{"formula": "triclinic CsAsBrF3", "sg": "P-1", "xc": "DFT-HSE06", "computed least direct gap [eV]": 5.32, "computed band gap with spin-orbit coupling [eV]": 5.23}
{"formula": "monoclinic TiBr4", "sg": "P21/c", "xc": "DFT-HSE06", "computed least direct gap [eV]": 3.80, "computed band gap with spin-orbit coupling [eV]": 3.71}
{"formula": "orthorhombic PtPdS2", "sg": "Pmna", "xc": "DFT-HSE06", "computed least direct gap [eV]": 1.26, "computed band gap with spin-orbit coupling [eV]": 1.21, "computed least direct gap with spin-orbit coupling [eV]": 1.21}
{"formula": "BaGa2SnSe6", "sg": "C2/c", "xc": "DFT-HSE06", "computed least direct gap [eV]": 1.53, "computed band gap with spin-orbit coupling [eV]": 1.41, "computed least direct gap with spin-orbit coupling [eV]": 1.41, "expt.": "BaGa2SnSe6 (trigonal, R3): band gap 1.95 eV"}
{"formula": "monoclinic VCs2Te2S", "sg": "C2/m", "xc": "r2SCAN+rVV10", "computed least direct gap [eV]": 0.98, "computed band gap with spin-orbit coupling [eV]": 0.84}
{"formula": "tetragonal MoCu2Se4", "sg": "P-42m", "xc": "DFT-HSE06", "computed least direct gap [eV]": 1.81, "computed band gap with spin-orbit coupling [eV]": 1.31}
{"formula": "C12H12AlCl2N", "sg": "P21", "xc": "r2SCAN+rVV10", "computed least direct gap [eV]": 3.28}
{"formula": "orthorhombic MgCaB14", "sg": "Imma", "xc": "DFT-HSE06", "computed least direct gap [eV]": 2.11, "computed band gap with spin-orbit coupling [eV]": 1.77}
{"formula": "orthorhombic AlPS4", "sg": "P222", "xc": "GW (G0W0 from r2SCAN)", "computed least direct gap [eV]": 4.97, "quasiparticle weight at valence top": 0.78, "quasiparticle weight at conduction bottom": 0.80}
{"formula": "monoclinic C14H8N6O2", "sg": "P21/c", "xc": "DFT-HSE06", "computed least direct gap [eV]": 2.61, "computed band gap with spin-orbit coupling [eV]": 2.49}
{"formula": "orthorhombic AlYBa2Te5", "sg": "Cmc21", "xc": "DFT-HSE06", "computed least direct gap [eV]": 1.75, "computed band gap with spin-orbit coupling [eV]": 1.45, "computed least direct gap with spin-orbit coupling [eV]": 1.49}
{"formula": "monoclinic AgBaAsTe3", "sg": "P21/m", "xc": "r2SCAN+rVV10", "computed least direct gap [eV]": 0.57, "computed band gap with spin-orbit coupling [eV]": 0.24}
{"formula": "cubic TiCu3NaS4", "sg": "P-43m", "xc": "DFT-r2SCAN", "computed least direct gap [eV]": 2.19}
{"formula": "cubic LiRb2PCl6", "sg": "Fm-3m", "xc": "DFT-HSE06", "computed least direct gap [eV]": 3.76, "computed band gap with spin-orbit coupling [eV]": 3.28}
{"formula": "monoclinic CaCrO5As", "sg": "C2/c", "xc": "DFT-HSE06", "computed least direct gap [eV]": 3.67}
{"formula": "monoclinic ScLa2Tl3S6", "sg": "C2/m", "xc": "DFT-HSE06", "computed least direct gap [eV]": 2.46, "computed band gap with spin-orbit coupling [eV]": 2.02, "computed least direct gap with spin-orbit coupling [eV]": 2.31}
{"formula": "cubic K3HTe", "sg": "Pm-3m", "xc": "DFT-HSE06", "computed least direct gap [eV]": 4.11, "computed band gap with spin-orbit coupling [eV]": 3.66, "computed least direct gap with spin-orbit coupling [eV]": 3.87}
{"formula": "monoclinic PuCu2Ag3O6", "sg": "C2/m", "xc": "DFT-HSE06", "computed least direct gap [eV]": 2.31}
{"formula": "CeRuS3", "sg": "Pnma", "xc": "DFT-r2SCAN", "computed least direct gap [eV]": 0.39}
{"formula": "orthorhombic Ca5Si2As6", "sg": "Pbam", "xc": "DFT-HSE06", "computed least direct gap [eV]": 0.78, "computed band gap with spin-orbit coupling [eV]": 0.72}
{"formula": "triclinic C16H13NO3", "sg": "P-1", "xc": "DFT-HSE06", "computed least direct gap [eV]": 2.62, "computed band gap with spin-orbit coupling [eV]": 2.56}
{"formula": "BaLa2NiO5", "sg": "Immm", "xc": "DFT-HSE06", "computed least direct gap [eV]": 3.67}
{"formula": "tetragonal PaBaKO4", "sg": "I4mm", "xc": "DFT-HSE06", "computed least direct gap [eV]": 5.27, "computed band gap with spin-orbit coupling [eV]": 4.80, "computed least direct gap with spin-orbit coupling [eV]": 4.86}
{"formula": "trigonal MoTlRbBr6", "sg": "P-31c", "xc": "DFT-HSE06", "computed least direct gap [eV]": 1.38}